Calculated properties

- GaAs (F4̄3m), As-site Bi at the 90° Ga-core Shockley partial, Burgers vector 1/6⟨112⟩, line along ⟨110⟩, glide plane (111), core structure: glide set, with the double-period reconstruction, one defect per 16.0 Å of line: r2SCAN meta-GGA (remark: not checked against measurements) core-site defect level (+2/0) above bulk Ev 0.31 eV
- SiC (P6₃mc), Si interstitial at the Si-core 90° basal Shockley partial dislocation, 4H polytype, Burgers vector 1/3⟨1-100⟩, line along ⟨11-20⟩, glide plane (0001), core structure: glide set, with the double-period reconstruction, one defect per 12.3 Å of line: r2SCAN meta-GGA (remark: not checked against measurements) core-site defect level (+2/+1) above bulk Ev 0.92 eV, core-site defect level (+1/0) above bulk Ev 1.63 eV, core-site defect level (0/-1) above bulk Ev 2.15 eV, Fermi level above the bulk VBM at which the defect in the bulk changes between charge states +3 and +2 0.53 eV, Fermi level above the bulk VBM at which the defect in the bulk changes between charge states +2 and 0 1.80 eV
- Si (Fd3̄m), silicon vacancy at the 90° Shockley partial dislocation core, Burgers vector 1/6⟨112⟩, line along ⟨110⟩, glide plane (111), core structure: glide set, with the single-period reconstruction, one defect per 15.4 Å of line: r2SCAN meta-GGA (remark: not checked against measurements) Fermi level above the bulk VBM at which the defect in the bulk changes between charge states +1 and 0 0.03 eV, Fermi level above the bulk VBM at which the defect in the bulk changes between charge states 0 and -1 0.56 eV, Fermi level above the bulk VBM at which the defect in the bulk changes between charge states -1 and -2 0.70 eV